Calculated properties

Crystal, Space group, Functional, Result
potassium perbromate, Pnma, r²SCAN shifted to the HSE06 gap, RI (long-wavelength limit) 1.64; electronic contribution to the dielectric constant 2.69; n at 589 nm 1.66; long-wavelength birefringence 0.014; optical anisotropy Δn (589 nm) 0.014; Abbe value 52
LuCo6Ge6, P6/mmm, r2SCAN, real dielectric function ε1(633 nm) 6.5; imaginary part of the dielectric constant at a wavelength of 633 nm 15
MgZn2Al, Cmcm, r2SCAN, worst-axis ρ0λ 24.2 ×10⁻¹⁶ Ω m²
CeIr2Sn2, P4/nmm, r2SCAN, E_form -0.63 eV per atom
ScFeGa, Imma, r2SCAN, Sc 3d PDOS at EF (states/eV/Sc atom) 0.78; Fe 3d PDOS at EF (states/eV/Fe atom) 0.64; Ga 4s PDOS at EF (states/eV/Ga atom) 0.020; Ga 4p PDOS at EF (states/eV/Ga atom) 0.23
CsPdAlF6, Pnma, r2SCAN, mass per unit volume 4.56 g/cm^3
Pd8Bi3Te, Cm, r2SCAN, Te 5s orbital occupancy per atom 1.7; Te 5s-band center vs. EF (occupied states) -12.59 eV; Te 5p orbital occupancy per atom 4.0; Te 5p-band center vs. EF (occupied states) -4.64 eV
Y3AgAl3Ge2, P-62m, r2SCAN, calculated energy band gap 0.00 eV